First-principles data

r²SCAN+rVV10 predicts that Cd₈Zn₂₃PdTe₃₂ (space group P4̄2m) has a net spin moment of 0.00 μ_B/atom.
DFT (r2SCAN) gives Pd₄Cu₅Ge (space group P1̄) a net spin moment of 0.00 μ_B/atom.
r²SCAN+rVV10 gives AuScO₂ (space group P6₃/mmc) a net spin moment of 0.00 μ_B/atom.
DFT (r2SCAN) predicts that Sr2Au3Cd5 (space group Cmc21) has a net spin moment of 0.00 μ_B/atom.
DFT (r2SCAN) predicts that Sr3Ga3NbSi2O14 (space group P321) has a net spin moment of 0.00 μ_B/atom.
r²SCAN+rVV10 gives Hg8Zn3MnTe12 (space group P1) a net spin moment of 0.00 μ_B/atom.
r²SCAN+rVV10 gives Ga₃SbTe₃ (space group Cm) a net spin moment of 0.00 μ_B/atom.
DFT (r2SCAN) gives PbCuAsO₄ (space group P1̄) a net spin moment of 0.00 μ_B/atom.
DFT (r2SCAN) predicts that CaCo2Si2 (space group I4/mmm) has a net spin moment of 0.00 μ_B/atom.
optB86b-vdW predicts that Sb₄SiTe₇ (space group P3̄m1) has a net spin moment of 0.00 μ_B/atom.
r²SCAN+rVV10 gives BiF₃ (bismuth trifluoride) (space group Pnma) a net spin moment of 0.00 μ_B/atom.
r²SCANh predicts that TlGaSe₂ (thallium gallium diselenide) (space group I4/mcm) has a net spin moment of 0.00 μ_B/atom.
DFT (r2SCAN) predicts that TiMoAl₆ (space group P4/mmm) has a net spin moment of 0.00 μ_B/atom.
r²SCAN+U predicts that NaV₂O₄ (space group C2/c) (remark: the magnetic order is undecided) has a net spin moment of 0.43 μ_B/atom.
r²SCAN+rVV10 predicts that NiAs-type PtSn (space group P6₃/mmc) has a net spin moment of 0.00 μ_B/atom.
DFT (r2SCAN) predicts that SrScPt (space group P4/nmm) has a net spin moment of 0.00 μ_B/atom.
r²SCAN+D4 predicts that Th2C (space group R-3m) has a net spin moment of 0.05 μ_B/atom.
DFT (r2SCAN) predicts that Zr₂CuGe₄ (space group Cmcm) has a net spin moment of 0.00 μ_B/atom.
DFT (r2SCAN) gives ordered HgTe₀.₇₅S₀.₂₅ (space group I4̄2m) a net spin moment of 0.00 μ_B/atom.
DFT (r2SCAN) gives monoclinic MoO2 (space group P21/c) a net spin moment of 0.00 μ_B/atom.
r²SCANh predicts that Ga₄SiO₈ (space group C2/m) has a net spin moment of 0.00 μ_B/atom.
r²SCAN+rVV10 gives Na₂BaSi₄ (space group Ima2) a net spin moment of 0.00 μ_B/atom.
r²SCAN+rVV10 gives CsAg (space group R3̄m) a net spin moment of 0.00 μ_B/atom.
DFT (r2SCAN) gives Sn₂Te₃ (space group Pnma) a net spin moment of 0.00 μ_B/atom.
DFT (r2SCAN) predicts that Cu₅Al (space group P6̄2m) has a net spin moment of 0.00 μ_B/atom.
DFT (r2SCAN) predicts that La₃Nb₂N₆ (space group I4/mmm) has a net spin moment of 0.00 μ_B/atom.
DFT (r2SCAN) gives Ta₃Ru₄Cu (space group Im3̄m) a net spin moment of 0.00 μ_B/atom.
DFT (r2SCAN) gives TiHg (space group P4/mmm) a net spin moment of 0.00 μ_B/atom.
DFT (r2SCAN) gives NbRu6Ga5 (space group Cmmm) a net spin moment of 0.00 μ_B/atom.
r²SCAN0 predicts that pseudowollastonite-type strontium germanate has a net spin moment of 0.00 μ_B/atom.
DFT-PBEsol gives Sc₃₁CrAg₃₂ (space group Im3̄m) a net spin moment of 0.06 μ_B/atom.
DFT (r2SCAN) predicts that K₂WO₄ (potassium tungstate) (space group C2/m) has a net spin moment of 0.00 μ_B/atom.